Calculated properties

When bis(cyclopentadienyl)dihydridomolybdenum adsorbed on amorphous MoO3 with 4.1 OH per nm² (a model of molybdenum's native oxide) (1.46 nm² cell) is calculated with r2SCAN+rVV10 (remark: one patch of a glass that a learned potential made), the shortest distance from the molecule's Mo to the surface's O is 2.14 Å and the net Bader charge of the adsorbed molecule is 1.64 e.

We ran r2SCAN+rVV10 on MoCl5 adsorbed on a full inhibitor layer of ethanol (bound by EtOH + OH* → C2H5O* + H2O; 3.4 per nm²), less one molecule per cell, on amorphous SiO2 surface with an OH density of 4.1 nm⁻² (lateral cell area: 1.45 nm²) (remark: one patch of a glass that a learned potential made; the slab has a lower form) and found that its shortest distance from the molecule's Mo to the surface's O is 2.25 Å, its height of the precursor's Mo above the undisturbed layer's top heavy atom is 1.5 Å and its net Bader charge of the adsorbed molecule is -0.09 e.

When MoO2Cl2 adsorbed on a full inhibitor layer of (diethylamino)trimethylsilane (bound by SiMe3(NEt2) + H* → SiC3H9* + C4H11N; 2.7 per nm²), less one molecule per cell, on amorphous Al2O3 surface with an OH density of 7.2 nm⁻² (lateral cell area: 1.11 nm²) is calculated with r2SCAN+rVV10 (remark: one patch of a glass that a learned potential made; the slab has a lower form), the shortest distance from the molecule's Mo to the surface's O is 2.24 Å, the shortest distance from the molecule's O to the surface's Al is 2.00 Å, the height of the precursor's Mo above the undisturbed layer's top heavy atom is -1.5 Å and the net Bader charge of the adsorbed molecule is -0.22 e.

We ran r2SCAN+rVV10 on MoOF4 adsorbed on wurtzite CoO(0001) with 5.7 bridging OH per nm² (a model of native cobalt oxide) (lateral cell area: 1.40 nm²) (remark: includes a rearrangement of the surface) and found that its shortest distance from the molecule's Mo to the surface's O is 1.78 Å, its shortest distance from the molecule's O to the surface's Co is 1.92 Å, its shortest distance from the molecule's F to the surface's Co is 1.94 Å, its elongation of the molecule's most stretched Mo-F bond on adsorption is 12 % and its net Bader charge of the adsorbed molecule is -0.69 e.

When MoO2Cl2 adsorbed on Si(100)-(2×1), with one OH and one H on each dimer, and every OH on the same side of the row (1.18 nm² cell) is calculated with r2SCAN+rVV10, the shortest distance from the molecule's Mo to the surface's O is 2.26 Å, the shortest distance from the molecule's O to the surface's H is 1.91 Å, the shortest distance from the molecule's Cl to the surface's H is 2.51 Å and the elongation of the molecule's most stretched Mo-Cl bond on adsorption is 3 %.

When MoCl5 adsorbed on β-Si3N4(0001) with 6.0 OH and 6.0 NH per nm² (1.50 nm² cell) is calculated with r2SCAN+rVV10 (remark: includes a surface proton's move; the slab has a lower form), the shortest distance from the molecule's Mo to the surface's O is 1.87 Å, the shortest distance from the molecule's Cl to the surface's H is 2.06 Å, the elongation of the molecule's most stretched Mo-Cl bond on adsorption is 7 % and the net Bader charge of the adsorbed molecule is -0.38 e.

We ran r2SCAN+rVV10 on MoO2Cl2 adsorbed on amorphous Ta2O5 surface with an OH density of 4.7 nm⁻² (lateral cell area: 1.27 nm²) (remark: includes a surface proton's move; one patch of a glass that a learned potential made; the slab has a lower form) and found that its shortest distance from the molecule's Mo to the surface's O is 1.90 Å, its shortest distance from the molecule's O to the surface's H is 1.56 Å, its shortest distance from the molecule's Cl to the surface's H is 1.97 Å, its elongation of the molecule's most stretched Mo-Cl bond on adsorption is 9 % and its net Bader charge of the adsorbed molecule is -0.27 e.